DFT results

We ran HSE06+D3 on Sm$_2$S$_3$ (samarium sesquisulfide) (Pnma, orthorhombic) (remark: 4f moments left out) and found that its magnetization M is 0.00 Bohr magnetons per atom.

We ran r2SCANh on K$_3$MoO$_4$ (Pmn2$_1$, orthorhombic) (remark: the magnetic order is undecided) and found that its magnetization M is 0.00 Bohr magnetons per atom.

We ran r²SCAN on Dy$_2$AlGe (Amm2, orthorhombic) (remark: 4f moments left out) and found that its magnetization M is 0.00 Bohr magnetons per atom.

When MgAg2 (Cmcm) is calculated with r²SCAN, the magnetization M is 0.00 Bohr magnetons per atom.